NbNi6Al(0001) (P63/mmc), no spin | DFT (r2SCAN) | γ_surf: 2.37 J/m2
K7SrAl8O15N(001) (P-1) | DFT (r2SCAN) | γ_surf: 1.15 J/m2